DFT results

Task: estimate the PBEsol result for a 3-atom Ta cluster on monolayer MoTe2 (unreacted with the surface) (remark: the same calculation in r2SCAN+rVV10 missed its lab check; rests on an intact structure that is metastable against reacting with the surface).
Answer: heaped or upright form energy, taken relative to the flat-lying form 1.02 eV

Q: What does PBEsol give for a 3-atom Ni nanocluster on a single-layer 1T-PtSe$_2$ nanosheet (before reaction with the surface) (remark: the same calculation in r2SCAN+rVV10 missed its lab check; rests on an intact structure that is metastable against reacting with the surface)?
A: The heaped or upright form energy, taken relative to the flat-lying form is 1.07 eV.

Task: estimate the RPBE result for a 4-atom In cluster on bare CoSi2(111), ending in a Si-Co-Si trilayer (unreacted with the surface) (remark: the same calculation in r2SCAN+rVV10 missed its lab check).
Answer: heaped or upright form energy, taken relative to the flat-lying form 0.67 eV

Q: What does rev-vdW-DF2 give for Mo_3/SiO$_2$(101) (α-cristobalite, 2.4 OSiMe3 nm⁻², 2.4 OH nm⁻²) (before reaction with the surface) (remark: the same calculation in r2SCAN+rVV10 missed its lab check; may include a change of the surface itself; an atom lies within the surface; the two forms lie at unlike depths, so it's no preference of shape; rests on an intact structure that is metastable against reacting with the surface; the program warned about an electronic state)?
A: The heaped or upright form energy, taken relative to the flat-lying form is -0.44 eV.

Q: What does RPBE give for Ni_6 on TiN(111):F, with F in all sites of the next N layer (before reaction with the surface) (remark: the same calculation in r2SCAN+rVV10 missed its lab check; a larger cell may hold a lower, longer shape; rests on an intact structure that is metastable against reacting with the surface; an idealized termination; the flat form isn't level)?
A: The heaped or upright form energy, taken relative to the flat-lying form is -0.85 eV.

Task: estimate the PBEsol result for In_6 cluster on the bare TiSi$_2$(001) surface of the C54 phase (before reaction with the surface) (remark: the same calculation in r2SCAN+rVV10 missed its lab check; the thin slab distorts; the surface is metastable, as it has a lower form).
Answer: heaped or upright form energy, taken relative to the flat-lying form -0.04 eV

Q: What does PBEsol give for Bi5/Al(111) (before reaction with the surface) (remark: the same calculation in r2SCAN+rVV10 missed its lab check)?
A: The heaped or upright form energy, taken relative to the flat-lying form is 0.53 eV.

Q: What does r²SCAN+rVV10 give for a 6-atom Pd nanocluster on a single-layer 1T-HfS$_2$ nanosheet (before reaction with the surface) (remark: this method missed its lab check; a larger cell may hold a lower, longer shape)?
A: The heaped or upright form energy, taken relative to the flat-lying form is 0.09 eV.

Task: estimate the RPBE result for a 4-atom Mn cluster on Ru(0001) covered by a full monolayer of H in fcc hollow sites (before reaction with the surface) (remark: the same calculation in r2SCAN+rVV10 missed its lab check; a larger cell may hold a lower, longer shape; rests on an intact structure that is metastable against reacting with the surface).
Answer: heaped or upright form energy, taken relative to the flat-lying form 0.53 eV

Q: What does r²SCAN+rVV10 give for Sb_4/θ-TaN(0001) with 1 ML NH occupying the next N sites (before reaction with the surface) (remark: this method missed its lab check; the program warned about an electronic state; the slab's magnetism may be an artefact; an idealized termination)?
A: The heaped or upright form energy, taken relative to the flat-lying form is -1.42 eV.

Task: estimate the r²SCAN+rVV10 result for Zn_4 cluster on uncovered β-Si$_3$N$_4$(0001) (before reaction with the surface) (remark: this method missed its lab check; the surface is metastable, as it has a lower form).
Answer: heaped or upright form energy, taken relative to the flat-lying form 0.43 eV

Q: What does PBEsol give for 3-atom Zn cluster on H-covered Si(100)-(2×1), each dimer atom bearing one H (before reaction with the surface) (remark: the same calculation in r2SCAN+rVV10 missed its lab check)?
A: The heaped or upright form energy, taken relative to the flat-lying form is 0.13 eV.

Q: What does r²SCAN+rVV10 give for Zn_4 on OH-covered monoclinic HfO$_2$($\bar{1}$11) (terminal OH: 2.3 nm⁻², bridging OH: 2.3 nm⁻²) (before reaction with the surface) (remark: this method missed its lab check)?
A: The heaped or upright form energy, taken relative to the flat-lying form is -0.14 eV.

Task: estimate the rev-vdW-DF2 result for a 2-atom Nb cluster on monolayer MoSe2 (unreacted with the surface) (remark: the same calculation in r2SCAN+rVV10 missed its lab check; rests on an intact structure that is metastable against reacting with the surface).
Answer: heaped or upright form energy, taken relative to the flat-lying form 0.75 eV

Q: What does r²SCAN+rVV10 give for a 6-atom Nb cluster on hydroxylated α-Al2O3(0001), with 15.3 bridging OH per nm² (unreacted with the surface) (remark: this method missed its lab check; may include a change of the surface itself; rests on an intact structure that is metastable against reacting with the surface; the program warned about an electronic state; the flat form isn't level)?
A: The heaped or upright form energy, taken relative to the flat-lying form is -2.20 eV.

Q: What does r²SCAN+rVV10 give for Zn2/Cu(111) (before reaction with the surface) (remark: this method missed its lab check)?
A: The heaped or upright form energy, taken relative to the flat-lying form is 0.91 eV.